crystal; space group; case; theory; remark; result
wurtzite HgS; -; (10-10) face, slab thickness = 3.7 Å; r²SCAN; doubtful: it includes the strain energy of another functional's geometry; surface energy 0.19 J m⁻²
WMoN2; R3, #146; -; GGA-PBE; doubtful: it includes the strain energy of another functional's geometry; E_form -0.49 eV/atom